First-principles data

compound	symmetry	system	theory	result
Ag1 Al3 P2 Te2	P-4m2, No. 115	-	DFT-HSE06	calculated electronic band gap 1.24 eV
C1 O8 Rb3 V1	Cm, No. 8	v_O⁰ (site 5 of 6), 26-atom cell, from the pure elements	DFT-r2SCAN	energy of formation 0.06 eV